compound, symmetry, system, functional, remark, result
monoclinic Ag8In3, No. 12, -, GGA-PBEsol, -, density of states within about 0.4 eV of the Fermi level 0.270 states/eV per atom
monoclinic Ni8CuAu, No. 12, -, BLYP, -, density of states within about 0.4 eV of the Fermi level 1.426 states/eV per atom; spin polarisation near the Fermi level -56.83 %; largest spin moment on one atom 0.599 μB
HfZrTaS6, -, "P substituting for S (next to 1 Hf and 2 Zr) in a sheet, 1 in 18", GGA-PBEsol, doubtful, density of states within about 0.4 eV of the Fermi level 0.295 states/eV per atom
tetragonal HfCo2B2, No. 139, "Rh atom occupying a Co lattice site, dopant: Rh, 25%", TM, -, density of states within about 0.4 eV of the Fermi level 0.411 states/eV per atom